r2SCAN+rVV10 predicts that the reaction O-HfCl3* + H2O + H2O → O-HfCl2(OH)* + HCl + H2O (co-reactant's ligand exchange; following O-H* + HfCl4 → O-HfCl3* + HCl; the grafted Hf is bonded to one O and one OH of the surface) on α-cristobalite SiO2(101) with single silanols (one OH per surface Si) at 4.9 per nm² (1.63 nm² slab cell) has a length of the newly formed Hf-O bond in the product of 1.98 angstrom. r2SCAN+rVV10 gives the reaction O-H* + Hf(OtBu)4 → O-Hf(OtBu)3* + tBuOH (Hf(OtBu)4 = tetrakis(tert-butoxo)hafnium) on amorphous HfO2 with 6.7×10¹⁴ OH/cm² (lateral cell area: 2.39 nm²) (remark: includes a surface proton's move; one patch of a glass that a learned potential made) a Hf–O bond length of the newly formed bond in the product of 2.17 angstrom.